First-principles data

ZnInGaO₄ (indium gallium zinc oxide) (space group R3m), Ca incorporated on the In sublattice, modeled as ordered, net charge -1 per defect, ignoring phonon scattering by free carriers, mean over all directions by r²SCAN + T-matrix and Boltzmann transport (remark: this method missed its lab check on dopants that give free carriers; the defect's scattering is probably a little low; the real, disordered material conducts heat much less well) -> threshold defect concentration (lowering the lattice thermal conductivity at 300 K by 10%) 1.5e+20 cm⁻³
BN (space group F-43m), C on B's site, charge -1, C relaxed off the site, no free-carrier scattering by r²SCAN + T-matrix and Boltzmann transport (remark: this method missed its lab check on dopants that give free carriers; the defect's scattering is probably a little low) -> threshold defect concentration (lowering the lattice thermal conductivity at 300 K by 10%) 9.9e+18 cm⁻³, threshold defect concentration (lowering the lattice thermal conductivity at 300 K by 50%) 1.5e+20 cm⁻³
β-silicon carbide, Sn incorporated on the Si sublattice, zero net charge by HSE06 (partly with r²SCAN force constants) + T-matrix and Boltzmann transport (remark: the same calculation in r2SCAN missed its lab check; may not be converged in the phonon mesh; from a small supercell, whose images affect the defect strongly) -> threshold defect concentration (lowering the lattice thermal conductivity at 300 K by 10%) 1.6e+18 cm⁻³, threshold defect concentration (lowering the lattice thermal conductivity at 300 K by 50%) 5.2e+19 cm⁻³
cubic indium oxide, Li incorporated on the In sublattice, -2 charge state on the C2 indium site, excluding phonon scattering by free carriers by PBEsol (partly with r²SCAN force constants) + T-matrix and Boltzmann transport (remark: the same calculation in r2SCAN missed its lab check on dopants that give free carriers; the defect's scattering is probably a little low; the change in the bonds probably reaches beyond the atoms calculated; rough, as an atom is too loosely held to be harmonic) -> threshold defect concentration (lowering the lattice thermal conductivity at 300 K by 10%) 5.3e+19 cm⁻³, threshold defect concentration (lowering the lattice thermal conductivity at 300 K by 50%) 8.9e+20 cm⁻³
GaAs (gallium arsenide), Pt incorporated on the Ga sublattice, defects of charge -1, ignoring scattering from mobile carriers by HSE06 (partly with r²SCAN force constants) + T-matrix and Boltzmann transport (remark: the same calculation in r2SCAN missed its lab check on dopants that give free carriers; the defect's scattering is probably a little low; rough, as its electronic state depends on the k-points; the force constants are rough) -> threshold defect concentration (lowering the lattice thermal conductivity at 300 K by 10%) 3.5e+18 cm⁻³, threshold defect concentration (lowering the lattice thermal conductivity at 300 K by 50%) 6.2e+19 cm⁻³
GaP (gallium phosphide), Al incorporated on the Ga sublattice, zero net charge by HSE06 (partly with r²SCAN force constants) + T-matrix and Boltzmann transport (remark: the same calculation in r2SCAN missed its lab check) -> threshold defect concentration (lowering the lattice thermal conductivity at 300 K by 10%) 2.7e+19 cm⁻³, threshold defect concentration (lowering the lattice thermal conductivity at 300 K by 50%) 3.4e+20 cm⁻³
corundum (alumina), Ca incorporated on the Al sublattice, -1 charge state, excluding phonon scattering by free carriers, isotropic average by PBEsol (partly with r²SCAN force constants) + T-matrix and Boltzmann transport (remark: the same calculation in r2SCAN missed its lab check on dopants that give free carriers; the defect's scattering is probably a little low) -> threshold defect concentration (lowering the lattice thermal conductivity at 300 K by 10%) 4e+19 cm⁻³, threshold defect concentration (lowering the lattice thermal conductivity at 300 K by 50%) 8e+20 cm⁻³
C (carbon) (space group Fd-3m), Mg in an interstitial position, zero net charge by r²SCAN + T-matrix and Boltzmann transport (remark: this method missed its lab check) -> threshold defect concentration (lowering the lattice thermal conductivity at 300 K by 10%) 1e+18 cm⁻³, threshold defect concentration (lowering the lattice thermal conductivity at 300 K by 50%) 1.3e+19 cm⁻³
baddeleyite-type hafnium oxide, F incorporated on the O sublattice, O_3c site, defect charge +1, scattering by carriers omitted, directional average by HSE06 (partly with r²SCAN force constants) + T-matrix and Boltzmann transport (remark: the same calculation in r2SCAN missed its lab check on dopants that give free carriers; the defect's scattering is probably a little low; the host's anharmonic force constants fit less well than usual) -> threshold defect concentration (lowering the lattice thermal conductivity at 300 K by 10%) 2.9e+20 cm⁻³
MgO (magnesium oxide), Au incorporated on the Mg sublattice, defects of charge -1, ignoring scattering from mobile carriers by HSE06 (partly with r²SCAN force constants) + T-matrix and Boltzmann transport (remark: the same calculation in r2SCAN missed its lab check on dopants that give free carriers; the defect's scattering is probably a little low; may not be converged in the phonon mesh) -> threshold defect concentration (lowering the lattice thermal conductivity at 300 K by 10%) 1.9e+19 cm⁻³, threshold defect concentration (lowering the lattice thermal conductivity at 300 K by 50%) 2.5e+20 cm⁻³
zinc-blende boron phosphide, Ni in an interstitial position, zero net charge by HSE06 (partly with r²SCAN force constants) + T-matrix and Boltzmann transport (remark: the same calculation in r2SCAN missed its lab check) -> threshold defect concentration (lowering the lattice thermal conductivity at 300 K by 10%) 3.9e+18 cm⁻³, threshold defect concentration (lowering the lattice thermal conductivity at 300 K by 50%) 7.6e+19 cm⁻³
Si (silicon), substitutional S impurity, defects of charge +2, ignoring scattering from mobile carriers by PBEsol (partly with r²SCAN force constants) + T-matrix and Boltzmann transport (remark: the same calculation in r2SCAN missed its lab check on dopants that give free carriers; from a small supercell, whose images affect the defect strongly) -> threshold defect concentration (lowering the lattice thermal conductivity at 300 K by 10%) 4.3e+19 cm⁻³, threshold defect concentration (lowering the lattice thermal conductivity at 300 K by 50%) 7.4e+20 cm⁻³